Computed values

## bare Cu(111) surface, tricarbonyl(trimethylenemethane)ruthenium adsorbed on a full inhibitor layer of butylphosphonic acid (bound by BuPO3H2 → PC4H10O3* + ½ H2; 5.4 per nm²), lateral cell area: 1.48 nm²
r2SCAN+rVV10 results
remark: not checked against measurements
adsorption energy for molecular (undissociated) adsorption, negative if favorable: -0.38 eV

## dissociation of adsorbed MoH into adsorbed Mo and H on Mo(111)
optB88-vdW//rev-vdW-DF2 results
remark: the same calculation in rev-vdW-DF2 missed its lab check
activation barrier relative to the adsorbed reactant: 0.24 eV

## rhombohedral Mg2Ni3P [R-3m, No. 166]
r2SCAN + SOC results
remark: not checked against measurements
a-axis ρ₀λ figure of merit in the constant-mean-free-path approximation: 16.7 ×10⁻¹⁶ Ω m²
product of bulk resistivity and electron mean free path for current along c, with constant mean free path: 6.00 ×10⁻¹⁶ Ω m²
orientation-averaged ρ₀λ figure of merit in the constant-mean-free-path approximation: 10.5 ×10⁻¹⁶ Ω m²

## amorphous In-Zn oxide (In:Zn = 1:2), O atom (neighbours In at 2.04 Å (which has 4 O), Zn at 2.05 Å (5 O), Zn at 2.06 Å (4 O), In at 2.20 Å (4 O); 2.32 Å from the defect) at an O vacancy holding one H (charge +1; as H on metal; the missing O was bonded to 4 In; nearest metals In at 1.9 Å, In at 2.2 Å, In at 2.5 Å, Zn at 2.9 Å and In at 2.9 Å)
LAK on r2SCAN geometries results
remark: such values missed their lab check; a learned potential made the glass
electric quadrupole coupling constant C_Q of the O-17 nucleus: 3.97 MHz
EFG asymmetry parameter η: 0.23

## H abstraction from adsorbed SiHOC(CF3)(CHC(CF3)(O)), giving SiOC(CF3)(CHC(CF3)(O))* + H*, on Ru(0001)
RPBE//rev-vdW-DF2 results
remark: not checked against measurements
reaction energy at infinite separation of the adsorbed species: -0.25 eV

## CsCl-type rhodium aluminide
HSE06 results
remark: not checked against measurements
ρλ at constant λ: 18.6 ×10⁻¹⁶ Ω m²

## amorphous SiO2 with 4.1 OH per nm², Mo(CO)6 adsorbed on a full inhibitor layer of pivalic acid (bound by tBuCOOH + OH* → C5H9O2* + H2O; 2.8 per nm²), less one molecule per cell,, 1.45 nm² cell
HSE06-D3(BJ)//r2SCAN+rVV10 results
remark: not checked against measurements; one patch of a glass that a learned potential made; the slab has a lower form
adsorption energy for molecular (undissociated) adsorption, negative if favorable: -0.74 eV

## Σ25 (430)[001] symmetric tilt grain boundary in rock-salt TiN
RPBE results
remark: not checked against measurements
W_sep (work of separation): 1.55 J/m²

## bare wurtzite ZnO(10-10), surface Zn atom (bonded to 3 O, and to N of the adsorbate; level with the adsorbate-free surface's top heavy atom; Zn-O 1.94 to 2.06 Å, Zn-adsorbate N 2.03 Å) beside the adsorbed product of the step Hf(NMe2)4 → Hf(NMe2)3* + NMe2*, coverage 0.75 per nm²
r2SCAN ΔSCF on r2SCAN+rVV10 geometries results
remark: its lab check passed, but had no case like this; its calibration, in a metal, may not carry over; the product may have lower forms
zinc 2p3/2 ionisation energy referred to the adsorbate-free surface's vacuum level after calibration against a single measured line: 1026.57 eV

## cassiterite (tin dioxide), O_i, charge +1, spin 1/2, about C1 symmetry, nucleus: Sn with 6 O at 2.06 to 2.07 Å, 4.27 Å from the atom with the most spin
HSE06 results
remark: the isotropic part lacks core polarization
principal ¹¹⁹Sn hyperfine coupling constant of smallest magnitude: 5.94 MHz
¹¹⁹Sn hyperfine A-tensor eigenvalue with the second-largest absolute value: 6.87 MHz
principal ¹¹⁹Sn hyperfine coupling constant of largest magnitude: 6.90 MHz

## TiO2 (anatase, 8 f.u.) with V on 2 of the Ti sites and N on 2 of the O sites, most stable of the configurations tested, unstressed P21 structure, axes as in ideal anatase with a ≤ b, single-domain constant-strain values at 0 K
r2SCAN+rVV10 with PBEsol's Born charges and ε∞ results
remark: this method missed its lab check; the cell is polar, so this may be a frozen ferroelectric's response
lowest eigenvalue of ε(0): 26.3
middle eigenvalue of ε_static: 44.6
largest eigenvalue of the static dielectric tensor: 50.5

## orthorhombic CaRh2B2 [Fddd, No. 70], r²SCAN geometry, a < b < c setting
r2SCAN + SOC results
⟨vF⟩: 4.65 ×10⁵ m/s

## hydroxylated m-ZrO2(001) (7.5 bridging OH nm⁻²), reaction O-H* + ZrCp(NMe2)3 → O-Zr(C5H5)(NMe2)2* + HNMe2 (first ligand exchange), 1.07 nm² slab cell
HSE06-D3(BJ)//r2SCAN+rVV10 results
remark: r2SCAN+rVV10 missed its lab check on barriers
barrier height referenced to the adsorbed state: 0.14 eV
transition-state energy relative to the separated reactants: -1.42 eV
ΔE‡_rev (adsorbed products): 0.24 eV

## a-GaZnO (Ga:Zn = 1:2), O atom (bonded to 1 Ga and 2 Zn; 3.15 Å from the defect) at an O vacancy holding one H (charge -1; as H on metal; the missing O was bonded to 1 Ga and 3 Zn; nearest metals Zn at 1.5 Å, Zn at 1.6 Å, Zn at 1.8 Å, Zn at 2.0 Å and Zn at 3.3 Å)
LAK on r2SCAN geometries results
remark: such values missed their lab check; a learned potential made the glass; metals trap two of the electrons, and in HSE06 such forms are almost never as stable as charge +1; the sign means little, as η is near 1
electric quadrupole coupling constant C_Q of the O-17 nucleus: -4.02 MHz

## amorphous In-Ga-Zn oxide (In:Ga:Zn = 1:3:2), O atom (bonded to 3 Ga at 1.82 to 2.03 Å), defect-free, quenched sample 7
r2SCAN with semicore states results
remark: such values missed their lab check; a learned potential made the glass
electric quadrupole coupling constant C_Q of the O-17 nucleus: 5.52 MHz

## monoclinic Lu2Mo2C3 [C2/m, No. 12], r²SCAN geometry, b < c < a setting
LAK results
⟨vF⟩: 4.26 ×10⁵ m/s

## amorphous oxide with a metal composition of In:Ga:Zn = 5:1:6, O atom (bonded to 1 In and 3 Zn; 3.60 Å from the defect) at interstitial H (charge -1; as a hydroxyl; nearest metals Zn at 2.4 Å, Zn at 2.5 Å, Zn at 2.5 Å, Ga at 2.7 Å and In at 2.8 Å)
LAK on r2SCAN geometries results
remark: such values missed their lab check; a learned potential made the glass; it may ionize in a larger cell; metals trap two of the electrons, and in HSE06 such forms are almost never as stable as charge +1; includes a lasting rearrangement of the glass
electric quadrupole coupling constant C_Q of the O-17 nucleus: 1.58 MHz

## gas-phase reaction e + NbS → Nb⁺ + S + 2e
B2GP-PLYP-D3(BJ)//ωB97X-D3(BJ) results
remark: not checked against measurements; an atom's spin-orbit lowering may be too small
thermodynamic threshold (T = 0 K): 12.23 eV

## cubic rhodium (Rh) [Fm-3m, No. 225], substrate-free layer, 0.76 nm thick, parallel to the (100) plane, 4 layers of atoms, upper face decorated with ordered fluorine adatoms (6.9 nm⁻²), J ∥ [011], T = 300 K
PBEsol on rescaled r2SCAN geometries results
remark: not checked against measurements; functionals differ widely on its moments
ballistic electrical conductance per unit transverse length: 13.9 G₀/nm
ballistic conductance per unit cross-sectional area: 1.42 ×10¹⁵ S/m²
area-normalized ballistic conductance relative to bulk: 0.612
σ/σ_bulk (same constant τ): 0.366
ballistic conductance ratio G/G_clean (same crystallographic direction): 0.583

## cubic cobalt disilicide (CoSi2) [Fm-3m, No. 225], C1 (fluorite) structure, balanced biaxial tensile strain in (110), out-of-plane lattice spacing relaxed
r2SCAN results
average in-plane true stress at 0.8% biaxial strain: 2.51 GPa
average in-plane true stress at 2% biaxial strain: 5.69 GPa
average in-plane true stress at 4% biaxial strain: 9.38 GPa

## tetragonal BaCu2Sb2 [P4/nmm, No. 129], relaxed using the r2SCAN functional
HSE06 + Boltzmann transport with a constant relaxation time results
remark: the same calculation in r2SCAN missed its lab check on Hall coefficients for a constant mean free path; so anisotropic that a polycrystal's value can lie far from the mean
ordinary Hall coefficient for B ∥ a and ωcτ ≪ 1 at 295 K (RH < 0 for electrons): 3.96 ×10⁻¹⁰ m³/C
low-field ordinary Hall coefficient RH at 295 K for B ∥ c: 1.47 ×10⁻¹⁰ m³/C
295 K ordinary Hall coeff. (low field, avg. over directions, − for electrons, + for holes): 3.13 ×10⁻¹⁰ m³/C

## dissociation of adsorbed SiH3I into adsorbed SiH2I and H on the Si/Ti-terminated Ti5Si3(0001) surface
optB88-vdW//rev-vdW-DF2 results
remark: not checked against measurements; the program warned about an electronic state; an adsorbate has partly split
reaction energy at infinite separation of the adsorbed species: -1.06 eV

## interstitial H atom beneath the Al3Ta(110) surface with Al termination, 1.4 H/nm², most stable site at depth ≤ 2.15 Å
rev-vdW-DF2 results
maximum host-atom displacement Δr_max: 0.09 angstrom
energy cost of distorting the host lattice: 0.16 eV

## hydroxyl-terminated α-Al2O3(0001) (15.3 μ-OH/nm²), loss peak (mostly the O-H stretch of hydrogen-bonded OH bonded to two Al and Hf; the lower in wavenumber of 2 such) in the infrared difference spectrum (after less before, reacting groups only, field normal to the surface, 20 cm-1 line width) of the step O-HfCl3* + H2O → O-HfCl2(OH)* + HCl (earlier: HfCl4 binds at O-H and loses Cl as HCl), lateral cell size 1.4 nm²
r2SCAN+rVV10 results
remark: such values missed their lab check in r2SCAN+rVV10; the product may have lower forms
harmonic wavenumber: 3368 cm⁻¹

## reactant complex of the gas-phase abstraction Pt(MeCp)(CH3)3 + H → Pt(cyclo[C(CH2)CHCHCHCH])(CH3)3 + H2, total electron spin 1/2
PW6B95-D3(BJ)//ωB97X-D3(BJ) results
remark: not checked against measurements
relative enthalpy ΔH at 298 K (isolated reactants taken as zero): 0.8 kJ mol⁻¹

## gas-phase reaction B(SiCl3)Cl2 → BCl2 + SiCl3
r2SCAN-D4//PBE0-D3(BJ) results
remark: not checked against measurements
bond dissociation energy at 298 K (as an enthalpy): 329.2 kJ mol⁻¹

## beta-gallium oxide, Mg_Ga, Ga sublattice position coordinated by 6 O atoms, mean separation 2.00 Å, total spin magnetization 2 μB (charge state +1), 1 μB (charge state 0), metastable state of the 0 defect
HISS results
remark: such values missed their lab check
structural relaxation energy of the q = +1 state from the atomic positions of the q = 0 state: 1.35 eV
Huang–Rhys factor in charge state +1, starting from the geometry of charge state 0: 36
energy of the effective phonon mode at charge +1, 1D configuration coordinate for the +1/0 transition: 33 meV
structural relaxation energy of the q = 0 state from the atomic positions of the q = +1 state: 1.26 eV
Huang–Rhys factor in charge state 0, starting from the geometry of charge state +1: 29
energy of the effective phonon mode at charge 0, 1D configuration coordinate for the +1/0 transition: 39 meV

## amorphous In-Ga-Zn oxide (In:Ga:Zn = 2:3:1), O atom (neighbours Ga at 2.05 Å (which has 5 O), In at 2.14 Å (5 O), In at 2.16 Å (6 O), In at 2.25 Å (4 O); 5.12 Å from the defect) at an O vacancy holding one H (charge 0; as H on metal; the missing O was bonded to 1 In and 2 Ga; nearest metals In at 2.0 Å, Zn at 2.2 Å, In at 3.1 Å, Ga at 3.2 Å and Ga at 3.2 Å)
r2SCAN results
remark: not checked against measurements; a learned potential made the glass; this form is never the stable one in HSE06
¹⁷O Fermi contact term: -68.3 MHz
smallest-magnitude principal value of the ¹⁷O hyperfine tensor: -56.3 MHz
¹⁷O hyperfine coupling Ayy (intermediate-magnitude principal value): -56.5 MHz
¹⁷O hyperfine tensor eigenvalue of greatest magnitude: -92.2 MHz

## the reaction Al(CH3)3I* → Al(CH3)2I* + CH3* on Al-terminated θ-CuAl2(001)
harmonic transition-state theory on rev-vdW-DF2 results
remark: this method missed its lab check on barriers
log10 of the forward rate coefficient in s⁻¹ at 200 °C: 9.1
log10 of the forward rate coefficient in s⁻¹ at 300 °C: 9.8
log10 of the forward rate coefficient in s⁻¹ at 400 °C: 10.3
log10 of the reverse rate constant in s⁻¹ at 300 °C, per site at unit coverages: 4.7

## the gas-phase dissociative ionization e⁻ + AlBr3(C2H4) → AlBr2(C2H4) + Br⁺ + 2 e⁻
ωB97M-V//ωB97X-D3(BJ) results
remark: not checked against measurements
thermodynamic threshold (T = 0 K): 15.36 eV

## gas-phase reaction Hf(N(CH3)2)3Cp + Si(NH2)4 → Hf(NHSi(NH2)3)(N(CH3)2)3 + CpH, second reactant: a molecular model of an amino group; surface modeled: silicon nitride
ωB97X-D3(BJ) results
remark: another of the model's groups binds in the highest saddle, which may lie too low
entropy change from separated reactants to the transition state on the singlet potential energy surface at 298 K and 1 bar: -198.2 J/(mol K)
ZPE correction to the singlet barrier height measured from the isolated reactants: -9.3 kJ mol⁻¹

## gas-phase reaction YCp2(SiH3) → YCp2 + SiH3
a collision-limit estimate on r2SCAN-D4//PBE0-D3(BJ) results
remark: not checked against measurements
log10(k∞,max/s⁻¹) at 200 °C: -11.0
log10(k∞,max/s⁻¹) at 300 °C: -6.0
log10(k∞,max/s⁻¹) at 400 °C: -2.5